DFT results

With r²SCAN, we obtain for Y4MgAl3 (P4/mmm) a formation energy of -0.38 eV per atom. With r²SCAN, we obtain for FrSc5S8 (C2/m) a formation energy of -2.16 eV per atom. Calculations on CuGaBrCl3 (P1) with r2SCAN+rVV10 yield a formation energy of -1.05 eV per atom. With r2SCAN+rVV10, we obtain for PbSn5Cl12 (C2/m) a formation energy of -1.16 eV per atom. With r2SCAN+rVV10, we obtain for Sr8PtN4 (R-3m) a formation energy of -0.73 eV per atom. With r²SCAN, we obtain for Rb3Pt2O4 (Cmcm) a formation energy of -1.18 eV per atom. With r²SCAN, we obtain for NdNiGa (Pnma) a formation energy of -0.58 eV per atom. Calculations on BaAl3Ge3 (Pm-3n) with r²SCAN yield a formation energy of -0.28 eV per atom.